Formula; Space group; System; Method; Computed band gap [eV]
TiIrCu; Cmcm; on the lattice of ZrIrCu; r²SCAN; 0.00
LaZnPN; R3m; -; SOGGA; 0.00
Ta2Ti2CN3; P3m1; -; HSE; 0.00
BiSb3Se6; Pmn21; -; DD-r2SCANH; 1.28